{"formula": "gas-phase abstraction Sc(Me-amd)Cp2 + CH3 → Sc(CH3NC(CH3)NCH2)Cp2 + CH4", "case": "Me-amd: N,N'-dimethylacetamidinate", "xc": "r²SCAN-D4//ωB97X-D3(BJ)", "remark": "the same calculation in ωB97M-V missed its lab check on transition metals' reaction enthalpies", "enthalpy change of the reaction at 298 K [kJ/mol]": -84.0}
{"formula": "prereaction complex for gas-phase formation of Ta(OH)2Cl3 and HCl from Ta(OH)Cl4 and H2O by protonolysis", "case": "multiplicity = 1", "xc": "ωB97X-D3(BJ)", "entropy relative to the separated reactants at 298 K and 1 bar [J/(mol K)]": -134.2, "Hirshfeld charge of the first reactant fragment [e]": -0.23}
{"formula": "reaction MoH2(cyclo[CCHCHCHCH])(Cp)* → MoH2(Cp)* + cyclo[CCHCHCHCH]* on Mo/Si-terminated tetragonal MoSi2(110)", "xc": "harmonic transition-state theory on r²SCAN+rVV10//rev-vdW-DF2", "remark": "the same calculation in rev-vdW-DF2 missed its lab check on barriers; an adsorbate's ring lies on the surface, and has nearly left its metal", "log10(k_f/s⁻¹) at 200 °C": -4.6, "log10(k_f/s⁻¹) at 300 °C": -1.4, "log10(k_f/s⁻¹) at 400 °C": 0.8}
{"formula": "NH2O⁻-induced Si–Si bond breaking in water at a Si(OH)2-Si edge position of the H-passivated Si10 cage mimicking Si(100)", "case": "microsolvated by 3 extra waters, 1 mol/L etchant, associative route", "xc": "ωB97M-V/C-PCM//B3LYP-D4", "remark": "this method missed its lab check", "activation free energy at 25 °C (largest rise from the reactants or any earlier minimum) [kJ/mol]": 42.8, "decadic logarithm of the Eyring–Polanyi rate per bond in s⁻¹ at 25 °C with etchant at 1 mol dm⁻³": 5.3}
{"formula": "α-quartz SiO2", "case": "P_Si–Va_Si, total magnetic moment 1 μB for q = 0 and 0 μB for q = -1, metastable configuration at q = -1", "xc": "DFT-HSE06", "remark": "such energies were too low in their lab check", "E_em for electron capture at q = 0 (vertical, if radiative) [eV]": 1.09, "vertical absorption energy for exciting an electron from the defect at charge -1 to the conduction band [eV]": 5.49, "vertical optical emission energy, defect to valence band, charge -1 before capture [eV]": 2.34, "vertical excitation energy from the VBM to the defect level, initial charge state 0 [eV]": 6.73}
{"formula": "bare (001) surface of the monoclinic polymorph of ZrO2", "case": "ordered monolayer of the sulfonic acid C12H26O3S (R-SO3H → RSO3* + H*, R = dodecyl, H* on a surface anion), surface density 2.48 molecules per nm², 2 in each cell", "xc": "rev-vdW-DF2", "remark": "this kind of calculation missed its lab check; such tilts were far too large; includes a rearrangement of the surface", "average cant angle of the tails, measured from the surface normal [degrees]": 62.5}
{"formula": "β-Si3N4(0001) with 6.0 F and 6.0 NH per nm²", "case": "etch step (*N)SiF3 + HF(g) + HF(g) → *NH + HF(g) + SiF4(g) (HF breaking the last Si-N back bond, with a second HF as the proton's relay; once the site has reacted with 2 HF), 1.50 nm² cell", "xc": "HSE06-D3(BJ)//r²SCAN+rVV10 with a ωB97M-V cluster correction", "remark": "r2SCAN+rVV10 missed its lab check on barriers", "activation barrier relative to the adsorbed reactants [eV]": 1.41, "TS energy relative to isolated reactants [eV]": 0.64, "reverse barrier from the adsorbed products [eV]": 2.00}
{"formula": "wurtzite ZnO", "case": "Au_Zn, ground-state configuration in each charge state", "xc": "DFT-r2SCAN", "remark": "not checked against measurements", "Ω_rel at q = 0 [Å^3]": 6.9, "strain derivative of the formation energy in charge state 0 under tensile biaxial strain in the (001) plane [meV/%]": -104, "lowest slope of formation energy vs. tensile strain among defect orientations, uniaxial stress along [100], charge 0 [meV/%]": -61, "strain derivative of the defect formation energy for uniaxial stress along [100] (tensile strain positive), charge state 0, maximum over defect orientations [meV/%]": -10}